First-principles data

crystal & symmetry & case & theory & remark & result & experiment \\
\hline
Hf$_5$Zr$_3$S$_4$ & Cm & - & HSE06 & - & mean atomic volume 19.6 A^3/atom & - \\
MnTiNbAu & P4mm & - & PBEsol & - & ΔH$_f$ -0.16 eV atom⁻¹ & - \\
NaCN (sodium cyanide) & Cc & - & LDA & doubtful: it includes the strain energy of another functional's geometry & ΔH$_f$ -0.16 eV atom⁻¹ & NaCN (Fm-3m): formation enthalpy -87.5 kJ/mol (298 K) \\
Al5As4Sb & R3m & - & PET-MAD-S 1.6 (machine-learned potential) & without LO-TO splitting & ω$_{max}$(Γ) 384 cm⁻¹ & - \\
CsMg3ZnPAs2 & Pmm2 & - & PET-OMat-S+D3(BJ) (machine-learned potential) & - & softest optical mode frequency at q = 0 (negative if unstable) 35.90 cm⁻¹ & - \\
SnSi$_3$ & Cm & - & r2SCAN & - & mean atomic volume 23.4 A^3/atom & - \\
La$_2$AuCuGe$_2$ & P$\bar{6}$m2 & - & r2SCAN & - & ΔH$_f$ -0.85 eV atom⁻¹ & - \\
CuPN$_2$ & I$\bar{4}$2d & uniaxial [001] strain of +2.4% & DSH & - & calculated minimum direct band gap 4.524 eV & - \\
wurtzite AlAs & P63mc & +2.4% uniaxial strain along [0001] & PET-MAD-S 1.6 (machine-learned potential) & - & elastic strain energy 5.364 meV per atom; uniaxial normal stress (compression negative) 3.160 GPa & - \\
In$_3$Al$_2$AsSb$_4$ & R3m & - & r2SCAN & - & softest optical mode frequency at q = 0 (negative if unstable) 29.48 cm⁻¹ & - \\
InSbSe$_3$ & Cmc2$_1$ & uniaxial [100] strain of -3% & r2SCAN+D3(BJ) & - & largest Se–ligand distance in the first coordination shell 3.123 angstrom; average transverse strain 1.240 % & - \\
KNiF$_2$Cl$_2$ & P4/mmm & - & r2SCAN-L & - & mean atomic volume 18.4 A^3/atom & - \\
InSb$_3$SeTe$_5$ & Pm & - & vdW-DF3-opt2 & - & ΔH$_f$ -0.18 eV atom⁻¹ & - \\
Mg$_2$Pd$_2$Al & Immm & uniaxial [001] strain of +1.5% & LDA & - & average DOS within approximately ±0.2 eV of the Fermi level 0.380 states/eV per atom; elastic strain energy 0.946 meV per atom; uniaxial normal stress (compression negative) 1.311 GPa & - \\
ZrTiAl$_6$ & P$\bar{6}$m2 & - & PBEsol & - & softest optical mode frequency at q = 0 (negative if unstable) 136.0 cm⁻¹; ρ$_{ab}$ (phonon-limited, 300 K) 33.97 μΩ-cm; phonon-limited resistivity along the c axis at 300 K 24.34 μΩ-cm; electron-phonon interaction constant lambda 0.492; mean free path of electrons at 300 K 4.677 nm & - \\
Ca$_2$BiCl & R$\bar{3}$m & - & r2SCAN & - & ΔH$_f$ -1.58 eV atom⁻¹ & - \\
Ba$_2$CrSbO$_6$ & Fm$\bar{3}$m & +0.75% (111) biaxial strain & PBEsol & - & softest optical mode frequency at q = 0 (negative if unstable) -30.78 cm⁻¹ & - \\
LuCuSe2 & R-3m & - & LDA & - & calculated electronic band gap 1.16 eV & - \\
Sc$_2$ZrZn & P4mm & - & HSE06 & - & average DOS within approximately ±0.2 eV of the Fermi level 0.719 states/eV per atom; mean Fermi speed 2.473 10⁵ m/s & - \\
Sc$_2$GeSe$_4$ & Fd$\bar{3}$m & - & PET-MAD-S 1.6 (machine-learned potential) & - & ΔH$_f$ -1.40 eV atom⁻¹ & - \\
Sr$_2$Cu$_2$InSi & P4mm & - & PBEsol & - & average DOS within approximately ±0.2 eV of the Fermi level 0.514 states/eV per atom; G$_H$ 23.15 GPa; Young's modulus E in the Hill approximation 59.59 GPa; C11 111.5 GPa; C12 16.85 GPa; C13 28.29 GPa & - \\
Cu$_2$NiSiO$_4$ & P2/m & - & PBEsol & - & largest single-site spin moment (m$_{max}$) 1.511 Bohr magnetons & - \\
Lu$_3$C$_2$ & P$\bar{3}$m1 & - & MACE-MPA-0 (machine-learned potential) & without LO-TO splitting & ω$_{max}$(Γ) 451 cm⁻¹ & - \\
ScTiAg$_4$ & P4/mmm & - & r2SCAN & - & mean atomic volume 17.7 A^3/atom & - \\
YCo2P2 & I4/mmm & - & PBEsol & without LO-TO splitting & ω$_{max}$(Γ) 397 cm⁻¹ & - \\
NaLiSn$_2$Br$_6$ & R3 & - & HISS+SOC & - & conduction-band effective mass 1.15 m_0 & - \\
Li2ZnF4 & I4/mmm & - & PET-MAD-S 1.6 (machine-learned potential) & - & softest optical mode frequency at q = 0 (negative if unstable) -239.3 cm⁻¹ & - \\
In$_4$GaN$_5$ & R3m & - & revTPSS & doubtful: it includes the strain energy of another functional's geometry & ΔH$_f$ 0.05 eV atom⁻¹ & - \\
Mg$_2$Y$_2$ZnAu$_3$ & I4mm & - & r2SCAN & - & average DOS within approximately ±0.2 eV of the Fermi level 0.460 states/eV per atom & - \\
Ag3AlGa2O6 & C2/m & +2% uniaxial strain along [001], other dimensions held & DD-r2SCANH & - & calculated minimum direct band gap 2.809 eV & - \\
Au (gold) & - & uniaxial [110] strain of +2% & vdW-DF3-opt2 & - & average DOS within approximately ±0.2 eV of the Fermi level 0.285 states/eV per atom; mean Fermi speed 13.47 10⁵ m/s; uniaxial normal stress (compression negative) 1.403 GPa & - \\
Ca$_2$MgSe$_3$ & Cc & - & r2SCAN-L & - & mean atomic volume 31.6 A^3/atom & - \\